## LiBaPt₂Sn₂ (space group P3̄m1, #164)
r2SCAN meta-GGA results
bare Drude plasma energy: 4.95 eV
smallest principal Drude plasma energy ħω_p: 1.28 eV
position of the lowest plasmon resonance: 11.44 eV
Q_LSP (−ε′/ε″) at 633 nm: 0.12
solar absorptance of an opaque sample: 40 %
luminous transmittance T_lum for a 10 nm thin film: 40 %

## Ti₈PdAg₃ (space group P4/mmm, #123)
r2SCAN meta-GGA results
shortest Ti–Pd bond length: 2.78 Å
dNN(Ti–Ti): 2.79 Å
shortest Ti–Ag bond length: 2.91 Å

## CrTi₃Se₈ (space group R3̄m, #166)
r²SCAN+rVV10 results
ΔEf: -1.1 eV per atom

## La₂Au₃ZnIn₄ (space group P4̄m2, #115)
r2SCAN meta-GGA results
density of states at the Fermi energy including spin-orbit interaction: 0.44 per eV per atom

## TaCrSi4 (space group C2/m)
r2SCAN meta-GGA results
ε1 at 633 nm: 20
imaginary part of the relative permittivity at 633 nm: 16

## BiGaSnO₅ (space group C2/c, #15)
r2SCAN meta-GGA results
energy separation between the two highest valence bands: 0.47 eV

## C₃H₆O₂ (space group Pnma, #62)
r²SCAN+rVV10 results
energy separation between the two highest valence bands: 0.00 eV

## V4O3F9 (space group P1)
r²SCAN+U results
electron effective mass along [11̄0]: 1.8 m_0

## Sc₃AuAl₃Sn₂ (space group P6̄2m, #189)
r2SCAN meta-GGA results
plasma frequency: 3.60 eV
RMS Fermi velocity: 3.91 ×10⁵ m/s
λ × ρ0: 15.8 ×10⁻¹⁶ Ω m²
plasma frequency along the direction where it is lowest: 2.68 eV
ħω_p (max): 3.98 eV
ρ × λ (best axis): 13.2 ×10⁻¹⁶ Ω m²

## SrLaMnRuO₆ (space group Pc, #7)
r2SCAN meta-GGA results
average manganese spin moment with its induced spin polarisation included: 4.44 μB
average ruthenium spin moment with its induced spin polarisation included: 2.44 μB

## V₇W₆ (space group R3̄m, #166)
r2SCAN meta-GGA results
reflectivity for light of wavelength 450 nm: 58 %
reflectivity for light of wavelength 550 nm: 59 %
reflectivity for light of wavelength 633 nm: 58 %
reflectivity for light of wavelength 650 nm: 58 %

## Hf₄FeRu₃ (space group Pmmm, #47)
r2SCAN meta-GGA results
total magnetic moment per atom: 0.0 μ_B/atom

## V6WMo (space group Amm2)
r2SCAN meta-GGA results
total magnetic moment per atom: 0.0 μ_B/atom

## Tl2Gd3Cu5S8 (space group Cm)
r2SCAN meta-GGA results
ΔEf: -1.2 eV per atom

## Li₃MnPtO₆ (space group C2, #5)
r2SCAN meta-GGA results
magnetic polarization J: 0.22 T
spin polarisation P(EF): 96 %

## BaCuPuTe₄ (space group P2₁/m, #11)
r²SCAN+rVV10 results
density of states at the Fermi energy including spin-orbit interaction: 0.44 per eV per atom

## BaMgIn2 (space group R-3m)
r2SCAN meta-GGA results
ε2^inter(3 eV): 10
ε2^inter(5 eV): 3.6

## YPt₃Ga₂ (space group P6/mmm, #191)
r2SCAN meta-GGA results
plasma frequency: 5.96 eV
RMS Fermi velocity: 9.04 ×10⁵ m/s
λ × ρ0: 13.1 ×10⁻¹⁶ Ω m²
plasma frequency along the direction where it is lowest: 3.75 eV
ħω_p (max): 8.85 eV
ρ × λ (best axis): 6.47 ×10⁻¹⁶ Ω m²

## Sc₂Co₃Al₉ (space group Cmcm, #63)
r2SCAN meta-GGA results
average net Bader charge per Sc atom: 1.44 e
average net Bader charge per Co atom: -4.13 e
average net Bader charge per Al atom: 1.06 e

## MgSnP (space group C2/m, #12)
r²SCAN+rVV10 results
shortest Sn–P bond length: 2.51 Å
shortest Mg–P bond length: 2.59 Å

## Cu₂TcI₆ (space group R3̄, #148)
r²SCAN+rVV10 results
total magnetic moment per atom: 0.0 μ_B/atom

## BaAg(SeO₄)₂ (space group P1̄, #2)
r2SCAN meta-GGA results
Vzz(Se): -2.91 ×10²¹ V/m²
Se-site field-gradient asymmetry parameter: 0.77

## FrCoFeF6 (space group Imma)
r²SCAN+U results
Co 3d electron count per atom (filled states): 7.1
occupied Co 3d band centre relative to the VBM: -2.16 eV
Fe 3d electron count per atom (filled states): 5.5
occupied Fe 3d band centre relative to the VBM: -7.04 eV
F 2p electron count per atom (filled states): 5.7
occupied F 2p band centre relative to the VBM: -4.24 eV

## HfZrTiNi₂Pd₂As₄ (space group Pm, #6)
r2SCAN meta-GGA results
shear elastic modulus: 63.2 GPa
Young's modulus of elasticity: 165 GPa
Poisson ratio (ν): 0.31
mass density: 8.70 g/cm3
bulk modulus (K): 141 GPa
A^U: 0.20

## Y₂Sc₃Ga₄ (space group P2₁/c, #14)
r2SCAN meta-GGA results
Y 4d electron count per atom (filled states): 2.0
mean energy of the filled yttrium 4d states measured from the Fermi level: -1.59 eV
Sc 3d electron count per atom (filled states): 1.7
mean energy of the filled scandium 3d states measured from the Fermi level: -1.27 eV
Ga 4s electron count per atom (filled states): 1.2
mean energy of the filled gallium 4s states measured from the Fermi level: -6.16 eV

## EuMnI₄ (space group P2/m, #10)
r²SCAN+U+rVV10 shifted to the HSE06 gap results
refractive index (589 nm, nearly ⊥ bc plane): 2.00
refractive index at 3° from [001] at a wavelength of 589 nm: 2.12
refractive index nb at 589 nm: 2.13

## C₁₁H₉AgCl₄N₂O₂ (space group P2₁, #4)
r²SCAN+rVV10 results
cell volume per atom: 12 A^3/atom

## Pb₂CoTeO₆ (space group P1̄, #2)
r²SCAN+U results
Te 5s electron count per atom (filled states): 0.7
occupied Te 5s band centre relative to the VBM: -9.91 eV
Te 5p electron count per atom (filled states): 1.2
occupied Te 5p band centre relative to the VBM: -5.94 eV
O 2p electron count per atom (filled states): 5.0
occupied O 2p band centre relative to the VBM: -2.73 eV

## LaYGe₃ (space group Cmcm, #63)
r2SCAN meta-GGA results
(ρλ)_max (worst transport axis): 29.3 ×10⁻¹⁶ Ω m²

## Pt4CuGa (space group C2/m)
r2SCAN meta-GGA results
perceptual lightness L*: 82
redness (a*): 1
CIELAB yellow-blue coordinate b*: 6
CIE 1976 a,b chroma: 6

## CrNi₅Ir₆ (space group C2/m, #12)
r2SCAN meta-GGA results
(ρλ)_max (worst transport axis): 9.66 ×10⁻¹⁶ Ω m²
spin polarization of the current: -21 %

## Ba₅In₂As (space group I4/mcm, #140)
r2SCAN meta-GGA results
(ρλ)_max (worst transport axis): 89.9 ×10⁻¹⁶ Ω m²
spin polarization of the current: 18 %